compound; symmetry; functional; estimated lowest Eu²⁺ 4f→5d absorption energy [eV]
β-Ca2O4Si; P2_1/c; r2SCAN+U ΔSCF, scaled to measurement; 2.58
Sr3Ge2B6O16; P-1; r2SCAN+U ΔSCF, scaled to measurement; 2.90
CaF6Sr2; Immm; r2SCAN+U ΔSCF, scaled to measurement; 2.97